Calculated properties

## α-Ga2O3 (space group R-3c), Sn on Ga's site, charge +1
r²SCAN results
off-centre shift of tin relative to the lattice site: 0.01 angstrom

## 3C-SiC (space group F-43m), Sn on C's site, neutral
r²SCAN results
off-centre shift of tin relative to the lattice site: 0.00 angstrom